Calculated properties

When monoclinic Hg2SnRb2Te4 [C2/m, #12] is calculated with HSE, the enthalpy of formation is -0.60 eV per atom.
When rhombohedral CdCaO2 [R-3m, #166] is calculated with GGA-PBEsol, the enthalpy of formation is -2.08 eV per atom.